First-principles data

At the r2SCAN+rVV10 level, a surface Al atom (bonded to 5 O, and to F of the adsorbate; 2.1 Å below the adsorbate-free surface's top heavy atom) beside intact adsorbed CH2F2 on amorphous Al2O3 with 7.2 OH per nm² (coverage 0.90 per nm²) (remark: one small patch, and a learned potential made the glass; the surface is metastable, as it has a lower form) shows a shortest bond length Al-O of 1.82 Å, a longest bond length Al-O of 1.96 Å and a bond length Al-F (to the adsorbate) of 2.16 Å.